Simulation summary

When intermetallic BaAgGa<sub>3</sub> (I4mm) ((001) plane strained biaxially by +1.6%) is calculated with optB88-vdW, the electronic density of states near the Fermi level (within about 0.2 eV) is 0.462 states/eV per atom and the half-trace of the in-plane stress tensor (compression negative) is 0.925 GPa.

We ran DFT (LDA) on intermetallic Ru<sub>2</sub>RhAl<sub>3</sub> (Cmmm) and found that its electronic density of states near the Fermi level (within about 0.2 eV) is 0.633 states/eV per atom.

We ran DFT (PBEsol) on GeHgRu<sub>3</sub>Si (I4/mmm) and found that its electronic density of states near the Fermi level (within about 0.4 eV) is 0.644 states/eV per atom, its Hill shear modulus is 79.59 GPa, its modulus of elasticity (Hill average) is 212.4 GPa, its elastic tensor component C<sub>11</sub> is 338.4 GPa, its elastic tensor component C<sub>12</sub> is 177.0 GPa and its elastic tensor component C<sub>13</sub> is 151.5 GPa.

When AgIPbSe (R3m) is calculated with hybrid DFT (HSE06), the calculated minimum direct band gap is 2.165 eV.

When CSi<sub>5</sub> (P2/m) is calculated with DFT (r2SCAN), the calculated E<sub>g</sub> is 0.0 eV.

We ran DSH on Na<sub>2</sub>SrPbBr<sub>6</sub> (sodium strontium lead bromide) (R3) and found that its calculated E<sub>g</sub> is 6.1 eV.

We ran DD-r2SCANH on BrClK<sub>2</sub> (Cmmm) and found that its calculated E<sub>g</sub> is 8.2 eV.

When intermetallic WCo (Pmma) ((001) plane strained biaxially by +0.75%) is calculated with DFT (PBEsol), the electronic density of states near the Fermi level (within about 0.2 eV) is 0.875 states/eV per atom, the mean Fermi velocity ⟨v<sub>F</sub>⟩ is 3.694 10⁵ m/s, the strain energy per atom is 2.477 meV atom⁻¹ and the half-trace of the in-plane stress tensor (compression negative) is 4.152 GPa.

We ran PET-OMAD-S (machine-learned potential) on intermetallic PdCuAl<sub>2</sub> (P4/mmm) and found that its elastic tensor component C<sub>44</sub> is 82.28 GPa, its VRH Poisson's ratio is 0.371, its polycrystalline longitudinal elastic wave velocity v<sub>l</sub> is 5.218 km s⁻¹, its S-wave velocity of the polycrystalline material is 2.360 km s⁻¹ and its Debye temperature Θ<sub>D</sub> from the average sound velocity is 332.5 K.

We ran DFT (LDA) on L12-ordered CuPt<sub>3</sub> (remark: doubtful: it includes the strain energy of another functional's geometry) and found that its ΔE (vs. Cmmm phase) is 9.39 meV atom⁻¹.

When PdAg<sub>3</sub>N (palladium silver nitride) (Pm-3m) is calculated with r2SCAN+rVV10, the E<sub>form</sub> is 0.5 eV atom⁻¹.

When intermetallic MgYAuGa (F-43m) is calculated with WC, the average volume per atom is 20 Å³ per atom.